r²SCAN gives Cu8 P1 (Cmcm) a net magnetization of 0.0 μB/atom.